First-principles data

orthorhombic Hf2NbAlC4 [Pmmm, No. 47] by PBEsol → ρ(300 K) 39.9 μΩ cm
tetragonal BeCN2 [I-42d, No. 122] by r²SCAN → average volume per atom 9.4 Å^3/atom
cubic ordered Ba0.5Sr0.5InO3 [Fm-3m, No. 225] by LDA → shear sound speed (polycrystalline) 2.942 km/s, Debye temperature from elastic constants 406.3 K
antiperovskite Sr3SnO [Pm-3m], +2.4% biaxial strain in the (001) plane, other dimensions held by LDA → strain-induced change in total energy 11.37 meV per atom, average in-plane stress (tensile positive) 2.840 GPa
tetragonal MgNbPt2 [P4/mmm, No. 123] by PET-OMat-S (machine-learned potential) → E_form -0.73 eV atom⁻¹
hexagonal MoNi2 [P6/mmm, No. 191] by HSE06 → calculated bandgap 0.00 eV
orthorhombic ordered In0.5Al0.5As0.25Sb0.75 [Pmm2, No. 25] by r²SCAN (remark: doubtful) → electron effective mass m* 0.07 m₀
orthorhombic ordered La2Se1.5S1.5 [Pmc2_1, No. 26] by PBEsol → average volume per atom 25.6 Å^3/atom
rhombohedral SrTaN2 [R-3m, No. 166] by HSE06 → softest optical mode frequency at q = 0 (negative if unstable) 111.9 cm^-1
cubic W3Cr [Fm-3m, No. 225] by PBEsol → softest optical mode frequency at q = 0 (negative if unstable) 175.1 cm^-1
hexagonal RbBrF2 [P6_3/mmc, No. 194], +2% biaxial strain in the (0001) plane, other dimensions held by SevenNet-0 (machine-learned potential) → softest optical mode frequency at q = 0 (negative if unstable) 19.59 cm^-1
tetragonal LiSrP [P4/nmm, No. 129] by PET-OMat-S (machine-learned potential) → E_form -1.00 eV atom⁻¹
Fe5As [Cmmm] by PBEsol → net magnetic moment μ 1.64 μB/atom
BaCaBeSb2 [Cmc21], at 2 GPa by r²SCAN → maximum first-shell Be–neighbour separation r_max 2.671 Å, change in cell volume -4.431 %
tetragonal PtNi2Ga3 [P4/mmm, No. 123] by r²SCAN (remark: without LO-TO splitting) → highest optical phonon frequency at Γ 213 cm^-1
tetragonal NiAgCu2 [P4mm, No. 99] by PBEsol → softest optical mode frequency at q = 0 (negative if unstable) 116.1 cm^-1
monoclinic NiPtAg2O4 [P2/m, No. 10], +3% uniaxial strain along [010], other dimensions held by HSE06 → calculated bandgap 1.88 eV
orthorhombic Cu2HgZrSe2Te2 [Fmm2, No. 42] by LDA → calculated bandgap 0.25 eV
rhombohedral Ca3Sb2S4Te2 [R-3m, No. 166], +1.5% biaxial strain in the (0001) plane, other dimensions held by HSE06+D3(BJ) → softest optical mode frequency at q = 0 (negative if unstable) 27.18 cm^-1
trigonal Ti5VC3N3 [P3m1, No. 156] by PBEsol → bulk modulus B0 292 GPa
trigonal Pb3ZnS3Se [P3m1, No. 156] by MACE-MPA-0 (machine-learned potential) → E_form -0.44 eV atom⁻¹
1T-SnSe2 by HSE06+D3(BJ) → calculated bandgap 1.28 eV; vs observed: band gap = 1.03 eV (n-type)
monoclinic ordered MgYCuAs0.5P1.5 [Cm, No. 8] by r2SCAN+D3(BJ)-ATM → average volume per atom 19.0 Å^3/atom
orthorhombic Sc2Ni2Pb [Immm, No. 71] by r²SCAN → ρ_calc 7.811 g cm⁻³, ⟨dNN⟩ 2.554 Å, lattice constant a 4.235 Å, cell parameter along the b axis 5.521 Å, c-axis length 7.537 Å, mean distance between the lead site and the 4 closest atoms 2.663 Å